DFT results

When RhKO₂ (space group R3m, rhombohedral) is calculated with revTPSS, the hole effective mass (harmonic mean over directions) is 4.270 m0.
We ran TM on Cu2GeCl6 (space group R-3) (remark: doubtful) and found that its hole effective mass (harmonic mean over directions) is 4.272 m0.
We ran MVS on ScZnAsSe (space group R3m, rhombohedral) and found that its hole effective mass (harmonic mean over directions) is 1.606 m0.
When CaC₂N₂SeS (space group P1̄, triclinic) is calculated with BLYP, the hole effective mass (harmonic mean over directions) is 3.550 m0.
We ran r2SCAN on In3GaAl2As6 (space group P3m1) and found that its hole effective mass (harmonic mean over directions) is 0.130 m0.
We ran LMBJ on AgLi₃I₄ (space group I4̄2m, tetragonal) (remark: doubtful) and found that its hole effective mass (harmonic mean over directions) is 1.345 m0.
When ordered Rb₀.₅Na₀.₅LiTe (space group P4mm, tetragonal) is calculated with r2SCAN (remark: doubtful), the hole effective mass (harmonic mean over directions) is 0.818 m0.
We ran TPSS on GaAl4Sb5 (space group I-4m2) and found that its hole effective mass (harmonic mean over directions) is 0.199 m0.